crystal; space group; case; functional; remark; result
GaInSSe; -; freestanding sheet, +1.5% in-plane biaxial strain; SevenNet-0 (machine-learned potential); -; "energy relative to the unstrained cell 2.949 meV/atom; mean in-plane stress, positive in tension 0.940 N/m"
Mo3HfN4; P-3m1, trigonal; -3% (0001) biaxial strain; PET-OMAD-S (machine-learned potential); -; "energy relative to the unstrained cell 34.22 meV/atom; mean in-plane stress, positive in tension -19.15 GPa"
Mg2AsCl; P3m1; +2.4% biaxial strain in the (0001) plane, other dimensions held; PBE+D3(BJ); -; "energy relative to the unstrained cell 10.06 meV/atom; mean in-plane stress, positive in tension 2.778 GPa"
CaPb2Zr3O9; P4mm; -1% biaxial strain in the (001) plane; PET-MAD-S 1.6 (machine-learned potential); -; "energy relative to the unstrained cell 1.983 meV/atom; mean in-plane stress, positive in tension -2.153 GPa"
Ga3InS4; P3m1, trigonal; uniaxially strained by +3% along [1-100]; PBE+D3(BJ); -; "energy relative to the unstrained cell 5.288 meV/atom; uniaxial stress, positive in tension 2.559 GPa"
VTaSi4; P2, monoclinic; +2% (001) biaxial strain; DFT (LDA); doubtful; energy relative to the unstrained cell 15.18 meV/atom
Mo2ZrHfN4; Pmm2, orthorhombic; +2% (001) biaxial strain; SevenNet-0 (machine-learned potential); -; "energy relative to the unstrained cell 10.61 meV/atom; mean in-plane stress, positive in tension 7.634 GPa"
In2GaAlN4; P21; +1.5% shear strain between [100] and [010]; DFT-r2SCAN; -; "energy relative to the unstrained cell 0.668 meV/atom; shear stress 1.093 GPa"
HfZr3O8; I-42m; -1.2% biaxial strain in the (001) plane; DFT-PBE; -; "energy relative to the unstrained cell 5.618 meV/atom; mean in-plane stress, positive in tension -6.646 GPa"
In2ClBr; -; freestanding sheet, +1% in-plane biaxial strain; SevenNet-l3i5 (machine-learned potential); -; "energy relative to the unstrained cell 0.581 meV/atom; mean in-plane stress, positive in tension 0.172 N/m"
Na2Sb4O11; R-3c; +2% biaxial strain in the (10-10) plane, other dimensions held; DFT-PBEsol; -; "energy relative to the unstrained cell 9.090 meV/atom; mean in-plane stress, positive in tension 5.894 GPa"
Sn2Si4CGe5; P1, triclinic; applied [001]–[010] shear of +4.5%; GFN1-xTB (tight binding); -; "energy relative to the unstrained cell 4.956 meV/atom; shear stress 1.600 GPa"
Cd4SeTe3; Pmm2, orthorhombic; -4.5% (100) biaxial strain; DFT-r2SCAN; doubtful; energy relative to the unstrained cell 29.53 meV/atom
Ti2SrBaO6; Cm, monoclinic; +3% (001) biaxial strain; rigid-ion Morse (force field); doubtful; "energy relative to the unstrained cell 14.77 meV/atom; mean in-plane stress, positive in tension 6.055 GPa"
PdAg2ZnAl4; Amm2; -1.6% biaxial strain in the (010) plane; WC; doubtful; energy relative to the unstrained cell 2.360 meV/atom
Tl2CdGeTe4; I-42m; +2% uniaxial strain along [001], other dimensions held; DFT-PBEsol; -; "energy relative to the unstrained cell 1.877 meV/atom; uniaxial stress, positive in tension 1.101 GPa"